According to LDA, SiC3 [Fmm2] has an electron effective mass of 0.40 m_0.
At the PBEsol+D3(BJ) level, ordered Cd0.5Hg0.5Br2 [C2/m] shows an electron effective mass of 0.27 m_0.